crystal & system & functional & remark & result \\
\hline
β-Si3N4(0001) with 6.0 OH and 6.0 NH per nm², carrying the product of O-H* + Ru(EtCp)(NC4H4) → O-Ru(EtCp)* + pyrrole & reaction Ru(EtCp)* + H2 → RuH(EtCp)* + H* (with that H on an atom that held the fragment), surface cell area 1.50 nm², p = 10 Pa & transition-state theory on ωB97M-V//r²SCAN+rVV10 & not checked against measurements; the slab has a lower form & Arrhenius activation energy of the reaction from the adsorbed state at 250 °C 1.04 eV; log k (base 10, k in s⁻¹) for the surface reaction from the adsorbed state at 250 °C 2.9; log10(k_−1/s⁻¹) for the reverse step at 250 °C 7.8; log10 of the gross forward rate per site in s⁻¹ at 250 °C, not corrected for the reverse reaction -2.5 \\
amorphous Al2O3 with 7.2 OH per nm², carrying the product of O-H* + Ru(C6H6)(chd) → O-Ru(C6H6)(chd·H)* & reaction Ru(C6H6)(chd·H)* + H2 → RuH(C6H6)* + chd·H2, 1.11 nm² cell & ωB97M-V//r²SCAN+rVV10 & not checked against measurements; a higher saddle may lie on the way; a lower path may exist; one patch of a glass that a learned potential made; the slab has a lower form & activation barrier from the adsorbed state 0.84 eV; E_TS − E(separated reactants) 0.71 eV \\
HfO2(-111) (monoclinic, hydroxylated, terminal OH 2.3/nm², bridging OH 2.3/nm²) & reaction Hf(NMe2)4 → Hf(NMe2)3* + NMe2* (Hf(NMe2)4 = tetrakis(dimethylamido)hafnium) at a full inhibitor layer of aniline (bound by aniline + OH* → C6H6N* + H2O; 4.6 per nm²), surface cell area 1.31 nm², p = 10 Pa & transition-state theory on r²SCAN+rVV10 & not checked against measurements; from a constrained structure, not a true saddle; the final products' energy is unknown; the inhibitors move aside, over an unknown barrier; with estimated vibrations & lg(r_net / s⁻¹) per site, competing pathways excluded, T = 150 °C -145.9; lg(r_net / s⁻¹) per site, competing pathways excluded, T = 250 °C -119.7; lg(r_net / s⁻¹) per site, competing pathways excluded, T = 350 °C -101.9 \\
bare Cu(111) & reaction SiH(NMe2)3 → Si(NMe2)3* + H* (SiH(NMe2)3 = tris(dimethylamino)silane) at a full inhibitor layer of butanethiol (bound by BuSH → C4H9S* + ½ H2; 6.1 per nm²), less one molecule per cell,, 1.48 nm² cell & r²SCAN+rVV10 & not checked against measurements; a surface atom is drawn up, over an unknown barrier; from a constrained structure, not a true saddle & E_TS − E(separated reactants) 2.87 eV; activation barrier from the adsorbed state 3.37 eV; inhibitor-induced shift in transition-state energy (inhibited minus uninhibited surface, each at its best site) 3.86 eV \\
bare Co(0001) & dicarbonyl(cyclopentadienyl)cobalt adsorbed on a full inhibitor layer of aniline (bound by aniline → C6H6N* + ½ H2; 2.0 per nm²), 1.47 nm² cell & rev-vdW-DF2//r²SCAN+rVV10 & not checked against measurements; the inhibitors move aside, over an unknown barrier & energy of molecular adsorption, with negative values meaning bound -0.71 eV \\
2×1 reconstruction of the Si0.5Ge0.5 (100) surface terminated with one hydrogen per dimerized atom & reaction Ge-H* + MoOCl4 → Ge-Cl* + MoHOCl3, surface cell area 1.22 nm², p = 10 Pa & transition-state theory on HSE06-D3(BJ)//r²SCAN+rVV10 & r2SCAN+rVV10 missed its lab check on sticking probabilities; an electron probably moves on adsorption; its electronic state is in doubt; one random arrangement of the alloy; with estimated vibrations & log k (base 10, k in s⁻¹) for the surface reaction from the adsorbed state at 250 °C 4.8 \\
amorphous SiO2 with 4.1×10¹⁴ OH/cm² & trihydrido(trimethylamine)aluminium adsorbed on a full inhibitor layer of (dimethylamino)trimethylsilane (bound by SiMe3(NMe2) + H* → SiC3H9* + C2H7N; 2.8 per nm²), surface cell area 1.45 nm², p = 10 Pa & transition-state theory on rev-vdW-DF2//r²SCAN+rVV10 & not checked against measurements; one patch of a glass that a learned potential made; the slab has a lower form; with estimated vibrations & log10 of the fractional coverage of physisorbed or chemisorbed intact molecules in equilibrium with the gas at 250 °C, not counting reactions -9.3 \\
amorphous WO3 with 4.1 OH per nm² (a model of tungsten's native oxide), carrying the product of O-H* + Ru(acac)2(CO)2 → O-Ru(acac)(CO)2* + Hacac & reaction Ru(acac)(CO)2* + H2 → RuH(CO)2* + Hacac, 1.46 nm² cell, gas at 10 Pa & transition-state theory on optB88-vdW//r²SCAN+rVV10 & not checked against measurements; a lower path may exist; one patch of a glass that a learned potential made; the precursor's own reaction is doubtful & Arrhenius activation energy of the reaction from the adsorbed state at 250 °C 1.52 eV; log k (base 10, k in s⁻¹) for the surface reaction from the adsorbed state at 250 °C -4.0; log10(k_−1/s⁻¹) for the reverse step at 250 °C 1.9; log10 of the reaction probability per surface collision at 250 °C -17.4 \\
dimerized Si(100)-(2×1) slab bearing one NH2 per dimer along one side of the row and one H per dimer along the other & MoO2Cl2 adsorbed on a full inhibitor layer of butanethiol (bound by BuSH + NH2* → C4H9S* + NH3; 3.4 per nm²), less one molecule per cell,, surface cell area 1.18 nm², p = 10 Pa & transition-state theory on r²SCAN+rVV10 & not checked against measurements; with estimated vibrations & log10 of the fractional coverage of physisorbed or chemisorbed intact molecules in equilibrium with the gas at 400 °C, not counting reactions -3.6 \\
wurtzite-structure (B4) CoO(0001) with 5.7 bridging OH per nm², standing in for the native oxide of cobalt & trimethoxy(propyl)silane adsorbed, cell footprint 1.40 nm² & transition-state theory on rev-vdW-DF2//r²SCAN+rVV10 & not checked against measurements; includes a rearrangement of the surface; this method nearly closes the oxide's gap & k_B T² d ln k_des/dT for molecular desorption at 250 °C 1.09 eV; log10 k_des (k_des in s⁻¹) for desorption of the intact molecule at 150 °C 9.5; log10 k_des (k_des in s⁻¹) for desorption of the intact molecule at 250 °C 12.0 \\
clean (110) facet of Mo & reaction Hf(MeCp)2Me2 → Hf(MeCp)Me2* + MeCp* (Hf(MeCp)2Me2 = dimethylbis(methylcyclopentadienyl)hafnium), cell footprint 1.12 nm² & optB88-vdW//r²SCAN+rVV10 & r2SCAN+rVV10 missed its lab check on barriers; a higher saddle may lie on the way; crowded by its periodic images; the adsorbed molecule has a nearly broken bond; the saddle covers only part of the step; the saddle may be that of another motion & activation barrier from the adsorbed state 0.05 eV \\
native Mo oxide modelled as amorphous MoO3 at an OH density of 4.1 nm⁻², after the reaction O-H* + MoO2Br2 → O-MoO2Br* + HBr & reaction MoO2Br* + H2 → MoHO2* + HBr, surface cell area 1.46 nm², p = 10 Pa & transition-state theory on r²SCAN+rVV10 & not checked against measurements; one patch of a glass that a learned potential made; the precursor's own reaction is doubtful & lg(r_net / s⁻¹) per site, competing pathways excluded, T = 150 °C -12.1; lg(r_net / s⁻¹) per site, competing pathways excluded, T = 250 °C -9.3; lg(r_net / s⁻¹) per site, competing pathways excluded, T = 350 °C -7.4; lg(r_net / s⁻¹) per site, competing pathways excluded, T = 450 °C -6.1 \\
clean (111) facet of Pt & reaction MoO2(acac)2 → MoO2(acac)* + acac* (MoO2(acac)2 = bis(acetylacetonato)dioxomolybdenum), cell footprint 1.67 nm² & RPBE//r²SCAN+rVV10 & r2SCAN+rVV10 missed its lab check on barriers; a lower path may exist; a structure isn't fully relaxed; the saddle covers only part of the step & activation barrier from the adsorbed state 0.70 eV \\
TiN(111) + 1 ML O (next-layer N sites) + 1/3 ML H (on O) & bis(acetylacetonato)dicarbonylruthenium adsorbed, cell footprint 1.62 nm² & transition-state theory on r²SCAN+rVV10 & not checked against measurements & k_B T² d ln k_des/dT for molecular desorption at 250 °C 1.00 eV; log10(ν_des / s⁻¹) for desorption of the intact molecule at 250 °C 21.5; log10 k_des (k_des in s⁻¹) for desorption of the intact molecule at 150 °C 9.7; log10 k_des (k_des in s⁻¹) for desorption of the intact molecule at 250 °C 11.9 \\
bare Ru(0001) & bis(ethylcyclopentadienyl)ruthenium adsorbed on a full inhibitor layer of benzenethiol (bound by PhSH → C6H5S* + ½ H2; 1.9 per nm²), 1.57 nm² cell, gas at 10 Pa & transition-state theory on r²SCAN+rVV10 & not checked against measurements; with estimated vibrations & log10 of the fractional coverage of physisorbed or chemisorbed intact molecules in equilibrium with the gas at 250 °C, not counting reactions -7.4 \\
clean (110) facet of W & reaction [C6H5N]H* + Hf(NEtMe)4 → [C6H5N]Hf(NEtMe)3* + HNEtMe (Hf(NEtMe)4 = tetrakis(ethylmethylamido)hafnium) at a full inhibitor layer of aniline (bound by aniline → C6H6N* + ½ H2; 2.7 per nm²), surface cell area 1.48 nm², p = 10 Pa & transition-state theory on r²SCAN+rVV10 & not checked against measurements; with estimated vibrations & lg(r_net / s⁻¹) per site, competing pathways excluded, T = 150 °C -3.3; lg(r_net / s⁻¹) per site, competing pathways excluded, T = 250 °C -4.0; lg(r_net / s⁻¹) per site, competing pathways excluded, T = 350 °C -4.5 \\
a-Ta2O5 (4.7 OH/nm²) bearing O-MoOF3* from O-H* + MoOF4 → O-MoOF3* + HF & reaction MoOF3* + H2 → MoHOF2* + HF, surface cell area 1.27 nm², p = 10 Pa & transition-state theory on r²SCAN+rVV10 & not checked against measurements; an unconfirmed saddle; one patch of a glass that a learned potential made; the precursor's own reaction is doubtful; the slab has a lower form; with estimated vibrations & lg(r_net / s⁻¹) per site, competing pathways excluded, T = 150 °C -13.7; lg(r_net / s⁻¹) per site, competing pathways excluded, T = 250 °C -10.1; lg(r_net / s⁻¹) per site, competing pathways excluded, T = 350 °C -7.7; lg(r_net / s⁻¹) per site, competing pathways excluded, T = 450 °C -6.1 \\
clean (111) facet of Rh & MoO2Cl2 adsorbed on a full inhibitor layer of (dimethylamino)trimethylsilane (bound by SiMe3(NMe2) → SiC5H14N* + ½ H2; 2.0 per nm²), less one molecule per cell,, surface cell area 0.99 nm², p = 10 Pa & transition-state theory on rev-vdW-DF2//r²SCAN+rVV10 & not checked against measurements; its electronic state is in doubt; r2SCAN+rVV10's magnetism here may be an artefact; with estimated vibrations & log10 of the fractional coverage of physisorbed or chemisorbed intact molecules in equilibrium with the gas at 400 °C, not counting reactions 0.0 \\
hydroxylated monoclinic ZrO2(-111), with 4.5 bridging OH per nm², carrying the product of Ru(dmbd)(CO)3 → Ru(dmbd)(CO)2* + CO & H2 adsorbed, cell footprint 1.33 nm² & transition-state theory on ωB97M-V//r²SCAN+rVV10 & not checked against measurements & k_B T² d ln k_des/dT for molecular desorption at 250 °C 0.12 eV; log10 k_des (k_des in s⁻¹) for desorption of the intact molecule at 150 °C 12.6; log10 k_des (k_des in s⁻¹) for desorption of the intact molecule at 250 °C 12.9; log10 k_des (k_des in s⁻¹) for desorption of the intact molecule at 350 °C 13.0; log10 k_des (k_des in s⁻¹) for desorption of the intact molecule at 450 °C 13.1 \\
clean NiSi(010) facet (space group No. 62 in the Pnma setting, shortest lattice vector b) & MoF6 adsorbed, cell footprint 1.13 nm² & rev-vdW-DF2//r²SCAN+rVV10 & not checked against measurements; a lower, reacted state exists; the adsorbed molecule has a nearly broken bond; the slab has a lower form & energy of molecular adsorption, with negative values meaning bound -2.55 eV \\
model Ru native oxide: disordered RuO2 overlayer on Ru(0001), 3.8 OH per nm² & reaction O-H* + hexyne → O-(hexyne·H)* (hexyne = 3-hexyne), cell footprint 1.57 nm² & optB88-vdW//r²SCAN+rVV10 & not checked against measurements; a structure isn't fully relaxed; its electronic state is in doubt; one patch of a glass that a learned potential made; other bonds change too & energy of the adsorbed products relative to the separated reactants -1.63 eV \\
La2O3(0001) (hexagonal, hydroxylated, 10.0 OH/nm²) & reaction O-H* + Ru(EtCp)2 → O-Ru(EtCp)* + EtCpH (Ru(EtCp)2 = bis(ethylcyclopentadienyl)ruthenium) at a full inhibitor layer of butanethiol (bound by BuSH + OH* → C4H9S* + H2O; 5.8 per nm²), surface cell area 1.20 nm², p = 10 Pa & transition-state theory on HSE06-D3(BJ)//r²SCAN+rVV10 & not checked against measurements; crowded by its periodic images; from a constrained structure, not a true saddle; the slab has a lower form; the surface has many forms, and lower ones may exist; with estimated vibrations & log k (base 10, k in s⁻¹) for the surface reaction from the adsorbed state at 250 °C -108.3 \\